When LaYAl2O6 (R32) ((10-10)-plane biaxial strain: +1.5%, cell clamped out of plane) is calculated with DFT (PBE) (remark: doubtful: the cells may differ in a second way, such as a distortion that only some of them made, so their differences needn't come from the stated change), the strain energy per atom is 4.892 meV/atom and the ⟨σ∥⟩ (tension positive) is 5.716 GPa.
We ran PET-MAD-S 1.6 (machine-learned potential) on YSc4N5 (R-3m) ((10-10)-plane biaxial strain: +1.6%, cell clamped out of plane) and found that its strain energy per atom is 8.530 meV/atom and its ⟨σ∥⟩ (tension positive) is 6.880 GPa.
We ran DFT-LDA on In2Si2O7 (C2/m) (-1.5% biaxial strain in the (100) plane) and found that its strain energy per atom is 4.026 meV/atom and its ⟨σ∥⟩ (tension positive) is -3.511 GPa.
We ran DFT (PBEsol) on LiCaN (Pnma) (+2% biaxial strain in the (001) plane) and found that its strain energy per atom is 4.563 meV/atom and its ⟨σ∥⟩ (tension positive) is 2.811 GPa.
We ran PET-OMat-S (machine-learned potential) on Ta2NbVO10 (Pm) (under biaxial strain of -2.4% in the (001) plane) and found that its strain energy per atom is 12.12 meV/atom and its ⟨σ∥⟩ (tension positive) is -6.391 GPa.
When In6Se7 (P21/m) (+2.4% biaxial strain in the (001) plane, other dimensions held) is calculated with r2SCAN meta-GGA, the strain energy per atom is 8.864 meV/atom and the ⟨σ∥⟩ (tension positive) is 2.161 GPa.
We ran MACE-MPA-0 (machine-learned potential) on HfZrO4 (Pc) (under biaxial strain of +1% in the (100) plane) and found that its strain energy per atom is 2.707 meV/atom and its ⟨σ∥⟩ (tension positive) is 3.551 GPa.
We ran PET-MAD-S 1.6 (machine-learned potential) on TiTaAl6 (Cmmm) (under biaxial strain of -3% in the (001) plane) and found that its strain energy per atom is 27.40 meV/atom and its ⟨σ∥⟩ (tension positive) is -10.20 GPa.
We ran PET-MAD-S 1.6 (machine-learned potential) on WMo3N4 (C2/m) (under biaxial strain of +2.4% in the (100) plane) and found that its strain energy per atom is 16.22 meV/atom and its ⟨σ∥⟩ (tension positive) is 10.69 GPa.
When NaPdPSe4 (I4/mcm) (under biaxial strain of -1.5% in the (100) plane) is calculated with PET-OMAD-S (machine-learned potential), the strain energy per atom is 2.409 meV/atom and the ⟨σ∥⟩ (tension positive) is -1.033 GPa.
We ran rigid-ion Morse (force field) on ZrTi2GeO8 (P2) (under uniaxial strain of -1.5% in the [010] direction) and found that its strain energy per atom is 1.957 meV/atom and its stress along the uniaxial loading direction (positive for tension) is -3.540 GPa.
We ran SevenNet-l3i5+D3(BJ) (machine-learned potential) on BiSbTe2 (P3m1) (under biaxial strain of +2.4% in the (0001) plane) and found that its strain energy per atom is 5.140 meV/atom and its ⟨σ∥⟩ (tension positive) is 1.042 GPa.
We ran PET-OMat-S (machine-learned potential) on AgIn (P4/mmm) (under biaxial strain of +2.4% in the (001) plane) and found that its strain energy per atom is 6.417 meV/atom and its ⟨σ∥⟩ (tension positive) is 1.579 GPa.
When GeSi6C (Pm) (under biaxial strain of +3% in the (010) plane) is calculated with DFT (PBEsol), the strain energy per atom is 20.32 meV/atom and the ⟨σ∥⟩ (tension positive) is 6.068 GPa.
We ran MACE-MPA-0 (machine-learned potential) on YMnCo (Imma) (under biaxial strain of +1% in the (001) plane) and found that its strain energy per atom is 0.825 meV/atom and its ⟨σ∥⟩ (tension positive) is 0.791 GPa.
We ran GFN1-xTB (tight binding) on WMoS2Se2 (P-6m2) (under biaxial strain of -1.5% in the (0001) plane) (remark: doubtful: it relaxed to a cell whose proportions differ from the given one's by over 8%) and found that its strain energy per atom is 5.137 meV/atom and its ⟨σ∥⟩ (tension positive) is -3.081 GPa.